DFT results

Compound; Space group; Case; Theory; Distance from the Ag atom to its nearest neighbour, P (charge +1) [Å]; Distance from the Ag atom to its nearest neighbour, P (charge -1) [Å]
ordered In0.5Al0.5P; P-4m2, tetragonal; Ag in an interstitial position; HSE; 2.58; 2.34